{"compound": "orthorhombic Sc3Ge2", "space_group": "#62", "method": "r2SCAN meta-GGA", "remark": "the magnetic order is undecided", "maximum magnetic moment on an individual atom [Bohr magnetons]": 0.23, "magnetisation μ_0M [T]": 0.10, "magnitude of the spin polarization at the Fermi level [%]": 29, "energy advantage of parallel spin alignment over the best alternative arrangement [meV per magnetic atom]": 0.0}
{"compound": "tetragonal InFeZnO4", "space_group": "#123", "method": "r2SCAN+U", "enthalpy of formation [eV atom⁻¹]": -1.56}
{"compound": "monoclinic V3Te2Se", "space_group": "#12", "method": "r2SCAN+rVV10", "enthalpy of formation [eV atom⁻¹]": -0.75}
{"compound": "tetragonal Cu2MnBaGe", "space_group": "#129", "method": "r2SCAN meta-GGA", "elastic shear modulus [GPa]": 31, "Young modulus [GPa]": 79}
{"compound": "triclinic Re3Tl2Cl18", "space_group": "#1", "system": "(2-10)-oriented surface", "method": "r2SCAN+rVV10", "remark": "may be polar", "surface energy per unit area [J/m^2]": 0.14}
{"compound": "B1 aluminium nitride", "method": "r2SCAN meta-GGA", "crystal density [g/cm3]": 4.14, "E_coh per atom [eV atom⁻¹]": 5.65, "experimental value": "AlN (P63mc): cohesive energy 5.76 eV per atom (heats of formation); AlN (wurtzite, P63mc): density 3.26 g/cm³ (300 K)"}
{"compound": "manganese(II) orthosilicate olivine", "system": "(100)-oriented surface", "method": "r2SCAN+U", "surface energy per unit area [J/m^2]": 0.84}
{"compound": "hexagonal Co12Ca2P7", "space_group": "#174", "method": "r2SCAN meta-GGA", "crystal density [g/cm3]": 6.72, "energy relative to the most stable decomposition products [meV per atom]": -25, "E_coh per atom [eV atom⁻¹]": 4.66, "DOS(E_F) [per eV per atom]": 0.23}
{"compound": "Ba4IrO6(O2)", "space_group": "P3121", "method": "HSE06 hybrid DFT", "calculated band gap E_g [eV]": 2.07}
{"compound": "tetragonal Al2BaGe", "space_group": "#99", "method": "r2SCAN meta-GGA", "cell volume per atom [Å³/atom]": 26.5}
{"compound": "rhombohedral B12OS", "space_group": "#160", "method": "r2SCAN+rVV10", "crystal density [g/cm3]": 2.64, "energy relative to the most stable decomposition products [meV per atom]": 57, "E_coh per atom [eV atom⁻¹]": 6.31}
{"compound": "orthorhombic Nb4F7", "space_group": "#65", "system": "spin-unpolarized", "method": "r2SCAN meta-GGA", "crystal density [g/cm3]": 5.64, "E_coh per atom [eV atom⁻¹]": 5.46, "DOS(E_F) [per eV per atom]": 0.134}
{"compound": "monoclinic HfNi3O5", "space_group": "#8", "method": "r2SCAN+U", "maximum magnetic moment on an individual atom [Bohr magnetons]": 1.66, "magnetisation μ_0M [T]": 0.00, "energy advantage of parallel spin alignment over the best alternative arrangement [meV per magnetic atom]": -60}
{"compound": "rhombohedral Co4Si7", "space_group": "#166", "system": "(0001)-oriented surface, spin-unpolarized", "method": "r2SCAN meta-GGA", "workfunction [eV]": 5.21}
{"compound": "Be4P2Te", "space_group": "P3m1", "method": "r2SCAN+rVV10", "bulk modulus [GPa]": 83}
{"compound": "rhombohedral In3SnGeBiAs2", "space_group": "#160", "system": "(11-23)-oriented surface", "method": "r2SCAN meta-GGA", "surface energy per unit area [J/m^2]": 0.54}